Computed values

Ir-Pt-Cu compound IrPtCu2 (P4mm) by LDA => calculated band-gap energy 0.0 eV